Calculated properties

## Ba3InSe4Cl (I4/mcm)
r²SCAN+rVV10 results
field gradient Vzz (In): -4.13 ×10²¹ V/m²
field gradient's asymmetry (In): 0.00
quadrupole coupling size (In): 77.1 MHz
highest NQR line (In): 12.9 MHz
field gradient Vzz (Se): 16.8 ×10²¹ V/m²
field gradient's asymmetry (Se): 0.06

## monoclinic Ti3Te3S (#11)
r²SCAN results
resistivity times mean free path along worst axis: 176 ×10⁻¹⁶ Ω m²
spin polarisation of current: -13 %

## tetragonal Ga2ZnMg (#123)
r²SCAN results
calculated band gap: 0.00 eV

## orthorhombic Sr3Si4 (#71)
r²SCAN results
elastic constant (C11): 109 GPa
elastic constant (C12): 30.6 GPa
elastic constant (C13): 28.7 GPa
elastic constant (C22): 91.7 GPa
elastic constant (C23): 25.6 GPa
elastic constant (C33): 105 GPa

## LaRuIn (Pnma)
r²SCAN results
nearest neighbours (Ru–In): 2.82 Å
nearest neighbours (La–Ru): 2.96 Å

## K2Tl3Br5 (C2/m)
r²SCAN+rVV10 results
formation energy: -1.30 eV per atom

## orthorhombic Li2CsBS3 (#62)
r²SCAN results
bulk over shear modulus: 1.94
longitudinal sound speed: 3.94 km/s
transverse sound speed: 2.17 km/s
mean sound speed: 2.42 km/s
Debye temperature: 253 K
minimum lattice thermal conductivity: 0.57 W/(m K)

## monoclinic CoPbRb2F6 (#12)
r²SCAN+U results
electrons per atom (filled shells, Co 3d): 7.1
band centre from the valence band top (filled shells, Co 3d): -2.14 eV
electrons per atom (filled shells, F 2p): 5.7
band centre from the valence band top (filled shells, F 2p): -3.61 eV

## C9H3Cl3O3 (P212121)
r²SCAN+rVV10 results
volume: 13.6 Å³ per atom

## triclinic C13H16Br2Zr (#2)
r²SCAN+rVV10 results
distance to the next valence band: 0.00 eV

## orthorhombic CuYCaTe2Se (#63)
r²SCAN+rVV10 results
nearest neighbours (Cu–Se): 2.51 Å
nearest neighbours (Cu–Te): 2.62 Å
nearest neighbours (Y–Se): 2.88 Å
nearest neighbours (Ca–Se): 3.01 Å

## cubic Fe2Mo (#227)
r²SCAN results
formation energy: 0.15 eV per atom